Calculated properties

formula	space group	functional	compression modulus [GPa]
BaAgSi	P63/mmc, no. 194	DFT (PBEsol)	52
Sr3InO	Pm-3m	DFT (PBEsol)	43